Computed values

crystal; space group; system; experiment; method; remark; result
ordered Mg2.5Zn0.5N2; Pmmn; at 600 kelvin; -; r2SCAN meta-GGA; -; "lattice thermal conductivity within one 100 nm grain (a) 3.0 W/(m K); lattice thermal conductivity within one 100 nm grain (b) 3.0 W/(m K); lattice thermal conductivity within one 100 nm grain (c) 2.9 W/(m K)"
Ba2PrSbO6; Fm-3m; n-type carriers; -; r²SCAN with spin–orbit coupling; -; "Seebeck coefficient at 900 K (doping 1e+18 per cm³) -631 μV/K; Seebeck coefficient at 900 K (doping 1e+19 per cm³) -436 μV/K; Seebeck coefficient at 900 K (doping 1e+20 per cm³) -263 μV/K; Seebeck coefficient at 900 K (doping 1e+21 per cm³) -128 μV/K"
CoPdF6; R-3; at 300 kelvin; -; r²SCAN+U; -; "lattice thermal conductivity within one 100 nm grain (a) 6.5 W/(m K); lattice thermal conductivity within one 100 nm grain (b) 6.5 W/(m K); lattice thermal conductivity within one 100 nm grain (c) 9.2 W/(m K)"
Zn2Sn2As3P; C2; n-type carriers; -; HSE06 with spin–orbit coupling; -; "Seebeck coefficient at 300 K (doping 1e+18 per cm³) -160 μV/K; Seebeck coefficient at 300 K (doping 1e+19 per cm³) -50 μV/K; Seebeck coefficient at 300 K (doping 1e+20 per cm³) -69 μV/K"
Ca2VO3; P-3m1; at 600 kelvin; -; r²SCAN+U; -; "lattice thermal conductivity (a) 12 W/(m K); lattice thermal conductivity (b) 12 W/(m K); lattice thermal conductivity (c) 11 W/(m K)"
Gd5V2O12; C2; -; -; r²SCAN+U; -; "vibrational free energy (50 K) 62 meV/atom; vibrational free energy (100 K) 60 meV/atom; vibrational free energy (200 K) 51 meV/atom; vibrational free energy (298 K) 33 meV/atom; vibrational free energy (600 K) -57 meV/atom; vibrational free energy (1000 K) -232 meV/atom"
AlMoO(PO4)2; P4/ncc; -; -; r²SCAN+U; -; "mean on site force constant (Al) 464 N/m; mean on site force constant (Mo) 742 N/m; mean on site force constant (P) 1043 N/m; mean on site force constant (O) 382 N/m"
NiIn2Se4; P1; at 600 kelvin; -; r²SCAN+rVV10; -; "lattice thermal conductivity 0.98 W/(m K); isotopically pure lattice thermal conductivity 0.99 W/(m K); lattice thermal conductivity in 100 nm grains 0.82 W/(m K); lattice thermal diffusivity 0.63 mm²/s; isochoric heat capacity 1.57 MJ/(m³ K); heat capacity weighted anharmonic linewidth percent of frequency 3.8"
Ag2SiTe3; Cc; -; -; r²SCAN+rVV10; -; formation energy -0.06 eV per atom
Zr2FePdSb2; I-42d; n-type carriers; -; HSE06 with spin–orbit coupling; -; highest power factor over relaxation time (with a coefficient of at least 100 microvolt per K, 600 K) 20 ×10¹⁰ W/(m K² s)
thallium hexachloroplatinate; Fm-3m; -; density = 5.76 g/cm³ (290 K); r²SCAN+rVV10; -; "energy above hull 0.0 meV/atom; cohesive energy 3.12 eV/atom; density 5.95 g/cm³; formation energy with spin-orbit coupling -1.004 eV/atom"
CaZn2WN4; Pmn2_1; at 300 kelvin; -; r2SCAN meta-GGA; -; "lattice thermal conductivity (a) 13 W/(m K); lattice thermal conductivity (b) 7.8 W/(m K); lattice thermal conductivity (c) 10 W/(m K)"
Ag6PtF12; R-3; -; -; r2SCAN meta-GGA; -; "vibrational free energy (50 K) 36 meV/atom; vibrational free energy (100 K) 31 meV/atom; vibrational free energy (200 K) 10 meV/atom; vibrational free energy (298 K) -21 meV/atom; vibrational free energy (600 K) -158 meV/atom; vibrational free energy (1000 K) -397 meV/atom"
InAl3P4; P-43m; at 300 K; -; r2SCAN meta-GGA; -; "median free path (heat carriers) 190 nm; median speed (heat carriers) 3.2 km/s; median lifetime (heat carriers) 63 ps"
Fe5O8; C2/m; -; -; HSE06 hybrid DFT; -; "electronic permittivity 5.97; refractive index 2.44; birefringence 0.253; reflectance below the gap 0.176; electronic polarisability 20.9 Å³ per formula unit"
neodymium ditelluride; P4/nmm; -; -; r²SCAN with spin–orbit coupling; The undoped crystal's own electrons and holes change the coefficient by 10 μV/K or more up to 10²⁰ per cm³ at 300 K, up to 10²¹ at 600 K and up to 10²¹ at 900 K, and the second set's often at heavier doping and lower temperature too. Those values, of which some even have their sign reversed, hang on the overlap, and on giving electrons and holes the same relaxation time. r2SCAN can close a real gap; "undoped conductivity over relaxation time (a, 300 K) 650 ×10¹⁸ per Ω m s; undoped conductivity over relaxation time (a, 600 K) 640 ×10¹⁸ per Ω m s; undoped conductivity over relaxation time (a, 900 K) 640 ×10¹⁸ per Ω m s; undoped conductivity over relaxation time (c, 300 K) 5.2 ×10¹⁸ per Ω m s; undoped conductivity over relaxation time (c, 600 K) 5.3 ×10¹⁸ per Ω m s; undoped conductivity over relaxation time (c, 900 K) 5.6 ×10¹⁸ per Ω m s"